Computed values

PBEsol run on PtVNi (P4/mmm), (2,2) superlattice finished: density = 11.62 g/cm3, mean distance to the closest neighbouring atom = 2.384 Å, a = 3.979 Å, c lattice constant = 11.00 Å, average bond length from Pt to its 4 closest atoms = 2.488 Å, average bond length from V to its 4 closest atoms = 2.355 Å